DFT results

We ran GGA-PBEsol on MgTi$_2$N$_3$ (space group P$\bar{3}$m1, No. 164) and found that its density is 4.71 g/cc, its decomposition energy (negative if stable) is -3 meV per atom and its D(E$_F$) is 0.25 per eV per atom.
We ran r2SCAN+U+rVV10 on TlMoReO$_7$ (space group Cmc2$_1$, No. 36) and found that its density is 6.82 g/cc and its decomposition energy (negative if stable) is 13 meV per atom.
We ran r2SCAN+U on CdV$_7$F$_{16}$ (space group Immm, No. 71) and found that its density is 4.17 g/cc and its decomposition energy (negative if stable) is 13 meV per atom.
Experimentally, MoSi2 (tetragonal, I4/mmm) has a density of 6.24 g/cm³ (theoretical density). When moly disilicide (space group Fddd, No. 70) is calculated with r²SCAN, the density is 6.33 g/cc, the cohesive energy of the solid is 5.37 eV/atom and the D(E$_F$) is 0.106 per eV per atom.
We ran r²SCAN on HfTi$_2$Al (space group Cmcm, No. 63) and found that its density is 6.99 g/cc, its cohesive energy of the solid is 5.10 eV/atom and its D(E$_F$) is 0.356 per eV per atom.
We ran r²SCAN on Ti$_3$Tc$_2$Ru (space group Cmmm, No. 65) and found that its density is 8.33 g/cc, its decomposition energy (negative if stable) is 1 meV per atom, its cohesive energy of the solid is 6.12 eV/atom and its D(E$_F$) is 0.82 per eV per atom.
We ran r2SCAN+rVV10 on Li$_2$MgCl$_4$ (space group Cmmm, No. 65) and found that its density is 2.24 g/cc, its decomposition energy (negative if stable) is -2 meV per atom and its cohesive energy of the solid is 3.64 eV/atom.
We ran r2SCAN+U+rVV10 on MnAlReO7 (space group P-3) and found that its density is 5.56 g/cc and its decomposition energy (negative if stable) is 19 meV per atom.
When RaRhAl$_4$ (space group Pmma, No. 51) is calculated with r²SCAN, the density is 5.36 g/cc, the decomposition energy (negative if stable) is 33 meV per atom, the cohesive energy of the solid is 4.06 eV/atom and the D(E$_F$) is 0.35 per eV per atom.
We ran r²SCAN on CeTbSe$_3$ (space group Fddd, No. 70) and found that its density is 5.68 g/cc and its decomposition energy (negative if stable) is 44 meV per atom.
When AmF$_2$ (space group Pnma, No. 62) is calculated with r²SCAN, the density is 10.15 g/cc, the decomposition energy (negative if stable) is -33 meV per atom and the cohesive energy of the solid is 5.12 eV/atom.
We ran r2SCAN+U on Sr6Mn2Fe2O13 (space group P4/mmm) and found that its density is 5.34 g/cc and its decomposition energy (negative if stable) is 17 meV per atom.
When Nd$_2$Fe$_9$Al$_8$ (space group R$\bar{3}$m, No. 166) is calculated with r²SCAN, the density is 5.87 g/cc, the decomposition energy (negative if stable) is 51 meV per atom and the D(E$_F$) is 0.47 per eV per atom.
We ran r²SCAN on HfPt$_5$Al (space group P4/mmm, No. 123) and found that its density is 17.28 g/cc, its cohesive energy of the solid is 6.39 eV/atom and its D(E$_F$) is 0.299 per eV per atom.
When Sc$_6$Rh$_8$Pb$_3$ (space group P4/mmm, No. 123) is calculated with r²SCAN, the density is 9.31 g/cc, the decomposition energy (negative if stable) is 30 meV per atom, the cohesive energy of the solid is 5.28 eV/atom and the D(E$_F$) is 0.41 per eV per atom.
When silver metaantimonate (space group C2/m, No. 12) is calculated with SCAN, the density is 6.47 g/cc.
We ran r²SCAN on CuGe$_{64}$ (space group R$\bar{3}$m, No. 166) and found that its density is 5.29 g/cc, its decomposition energy (negative if stable) is 32 meV per atom, its cohesive energy of the solid is 3.85 eV/atom and its D(E$_F$) is 0.10 per eV per atom.
When In$_2$Ti$_2$O$_7$ (space group Fd$\bar{3}$m, No. 227) is calculated with GGA-PBEsol, the density is 5.93 g/cc and the decomposition energy (negative if stable) is 122 meV per atom.
Measurements on MgIn2S4 (Fd-3m) find a density of 4.132 g/cm³ (spinel, X-ray density). When normal spinel magnesium thioindate is calculated with r2SCAN+rVV10, the density is 4.08 g/cc, the decomposition energy (negative if stable) is -10 meV per atom and the cohesive energy of the solid is 3.82 eV/atom.
When Sc$_6$Ta$_3$C$_8$Br (space group P6$_3$/mmc, No. 194) is calculated with r²SCAN, the density is 7.09 g/cc, the decomposition energy (negative if stable) is 36 meV per atom, the cohesive energy of the solid is 7.00 eV/atom and the D(E$_F$) is 0.09 per eV per atom.
We ran r2SCAN+rVV10 on CsKSc8Ti2B16O4 (space group P2/m) and found that its density is 4.14 g/cc, its decomposition energy (negative if stable) is 75 meV per atom, its cohesive energy of the solid is 6.34 eV/atom and its D(E$_F$) is 0.18 per eV per atom.
When Th3Te (space group Pbcm) is calculated with r²SCAN, the density is 10.44 g/cc, the decomposition energy (negative if stable) is 107 meV per atom, the cohesive energy of the solid is 5.54 eV/atom and the D(E$_F$) is 1.08 per eV per atom.
When PtS2 (P-3m1) is measured, the density is 7.85 g/cm³ (300 K). When 1T-platinum disulphide is calculated with optB86b-vdW, the density is 7.86 g/cc and the decomposition energy (negative if stable) is -103 meV per atom.
When AgCuReCl6 (space group P21) is calculated with optB86b-vdW, the density is 4.68 g/cc and the decomposition energy (negative if stable) is 54 meV per atom.
When Zr$_3$Al$_2$O (space group P4$_1$32, No. 213) is calculated with r²SCAN, the density is 5.71 g/cc, the decomposition energy (negative if stable) is 4 meV per atom, the cohesive energy of the solid is 5.84 eV/atom and the D(E$_F$) is 0.30 per eV per atom.
In experiments on AlSCl (orthorhombic), the density is 1.87 g/cm³. When AlSCl (space group P$\bar{3}$m1, No. 164) is calculated with optB86b-vdW, the density is 2.24 g/cc and the decomposition energy (negative if stable) is 38 meV per atom.
We ran r²SCAN on Ti$_3$MoN$_4$ (space group Pm$\bar{3}$m, No. 221) and found that its density is 6.37 g/cc, its decomposition energy (negative if stable) is 95 meV per atom, its cohesive energy of the solid is 6.35 eV/atom and its D(E$_F$) is 0.56 per eV per atom.
We ran r²SCAN on ZrGe$_3$ (space group Cmcm, No. 63) and found that its density is 6.97 g/cc, its decomposition energy (negative if stable) is 98 meV per atom, its cohesive energy of the solid is 4.70 eV/atom and its D(E$_F$) is 0.26 per eV per atom.
When Al$_7$O$_9$N (space group C2/m, No. 12) is calculated with r²SCAN, the density is 3.39 g/cc, the decomposition energy (negative if stable) is 136 meV per atom and the cohesive energy of the solid is 6.24 eV/atom.
We ran r²SCAN on LiCuAl$_2$S$_4$ (space group Cmc2$_1$, No. 36) and found that its density is 2.77 g/cc and its cohesive energy of the solid is 4.26 eV/atom.
When InSb$_{31}$O$_{48}$ (space group P1, No. 1) is calculated with r2SCANh, the density is 5.68 g/cc.
When Re$_3$TcC$_2$ (space group Pmn2$_1$, No. 31) is calculated with GGA-PBEsol, the density is 16.64 g/cc, the decomposition energy (negative if stable) is -4 meV per atom and the D(E$_F$) is 0.26 per eV per atom.